First-principles data

Formula  Space group  System  Method  Remark  Result  measured
Cu2 Mo1 Ti1  P4mm, no. 99  -  MACE-MPA-0 (machine-learned potential)  -  E_f 0.03 eV atom⁻¹  -
Br3 Cd1 Cs1  Pm-3m, no. 221  on the lattice of CsPbBr3  DFT-LDA  -  bulk modulus K 12 GPa  -
La3Ti2AlO9  P4/mmm  at 16 GPa  DFT (PBE)  -  calculated energy band gap 0.00 eV  -
O8 Si3 Sn1  C2, no. 5  -  DFT (PBE)  -  a 7.332 Å; cell parameter along the b axis 7.302 Å; c-axis length 7.342 Å; theoretical density 2.796 g/cm3; ⟨d_NN⟩ 1.657 Å; β angle of the conventional unit cell 90.44 °  -
Mo2 S1 Se2 Te1  P3m1, no. 156  P3m1 order with 4% unlike pairs  r²SCAN+D3(BJ)  -  total energy with respect to the P3m1 configuration with 31% unlike-atom pairs -2.426 meV atom⁻¹  -
In2AlP2Sb  Imm2  -1% biaxial strain in the (001) plane  DFT-LDA  -  calculated energy band gap 0.21 eV  -
Se2 W1  -  isolated sheet, +4% biaxial strain in its plane  DFT (PBEsol)  -  strain energy per atom 42.28 meV atom⁻¹; average in-plane stress σ_2D (+ tensile, − compressive) 5.193 N/m  -
GaAlNAs  P3m1  -1% biaxial strain in the (0001) plane  DFT (PBEsol)  without LO-TO splitting  highest-frequency Γ mode without LO–TO splitting 656 cm^-1  -
Ge1 Si3  P2/m, no. 10  -0.5% uniaxial strain along [100]  DFT (PBE)  doubtful: the gap is so narrow that the bands may be inverted  effective mass of electrons 0.27 m₀  -
Ni3Pd  Fm-3m  at 8 GPa  MEAM (force field)  without LO-TO splitting  highest-frequency Γ mode without LO–TO splitting 294 cm^-1  -
Nb2O5  P2/m  -  DFT (r2SCAN)  -  E_f -2.92 eV atom⁻¹  formation enthalpy = -454 kcal/mol, or -2.812 eV/atom (high-temperature form, 298 K)
Cr2 O7 Sr1 V1  Pmmn, no. 59  -  PBE+U  -  maximum site-projected spin moment 2.120 Bohr magnetons  -